{"formula": "near-interface Si dangling bond with one Ge and two Si back-bonds at SiO2-covered Si0.75Ge0.25(110) strained to Si", "case": "0.9 Å into the Si0.75Ge0.25 from interface 2", "xc": "hybrid DFT (HSE06)", "remark": "one site in one model; this method failed its lab check on Si and SiC", "(0/-1) charge transition level above the VBM of Si0.75Ge0.25 [eV]": 0.89}
{"formula": "Si vacancy near the interface of HfO2/SiO2 on Si0.75Ge0.25(001) strained to Si", "case": "7.3 Å into the Si0.75Ge0.25 from interface 1, the upper (001) face of Si0.75Ge0.25 against SiO2, at a site bonded to 2 Ge + 2 Si", "xc": "hybrid DFT (HSE06)", "remark": "one site in one model; not converged with the cell's size; a charge may be bound only by the small cell; an unsure charge correction; this method missed its lab check", "(0/-4) charge transition level above the VBM of Si0.75Ge0.25 [eV]": 0.02, "EC − Et (0/-4, Si0.75Ge0.25) [eV]": 0.90, "0/-4 CTL referenced to the VBM of amorphous SiO2 [eV]": 4.26, "trap depth below the conduction band of amorphous SiO2, 0/-4 transition [eV]": 3.21, "0/-4 CTL referenced to the VBM of amorphous HfO2 [eV]": 3.50, "trap depth below the conduction band of amorphous HfO2, 0/-4 transition [eV]": 2.05}